Calculated properties

| Formula | Symmetry | Functional | Result |
|---|---|---|---|
| lanthanum scandium gallium garnet | Ia-3d | r2SCAN + spin-orbit coupling | spin-splitting energy ΔE (VB) 0.00 meV; VB spin-splitting coefficient α 0.00 eV Å; spin-orbit-induced spin splitting in the conduction band 0.00 meV; conduction band spin splitting parameter αc 0.00 eV Å |
| Sr3GaIrO7 | Cm | DFT (r2SCAN) | magnitude of the Ir spin magnetic moment with spin-orbit coupling 0.69 μ_B; total spin magnetization with SOC 1.79 μB per formula unit |
| MgPuBr4 | P2/m | hybrid DFT (HSE06) | theoretical Eg^dir 0.84 eV |
| Sr2Pd3In | R-3m | DFT (r2SCAN) | average QTAIM atomic volume of Sr 18.7 Å^3; average QTAIM atomic volume of Pd 24.0 Å^3; average QTAIM atomic volume of In 22.1 Å^3 |
| Cs2Pt3O8 | C2/m | DFT (r2SCAN) | atomic volume 17.3 Å^3/atom |
| Fr3Cu2Cl6 | I4/mmm | r2SCAN+rVV10 | magnetic moment 0.00 μB per atom |
| Na3Ca2RhO6 | C2/m | DFT (r2SCAN) | theoretical Eg 0.39 eV |
| Ta2W5Mo5 | C2/m | DFT (r2SCAN) | heat of formation -0.07 eV/atom |